First-principles data

Ba5In4Bi5 in P4nc
functional: r2SCAN
modulus of rigidity: 12 GPa
elastic modulus: 32 GPa